Calculated properties

Si(001) with 1 Si removed and 1 Ge, 4 O and 1 H atoms added (configuration 237750)
functional: PBEsol
net change in energy since the start: -5.25 eV

HfO2: monoclinic HfO2 with 2 N and 1 O added, structure 61abc1
functional: r2SCAN
net change in energy since the start: -4.18 eV

Al2O3: α-Al2O3 with 4 N added and 2 O removed, in charge state −2, structure 94265b
functional: r2SCAN
net change in energy since the start: -2.68 eV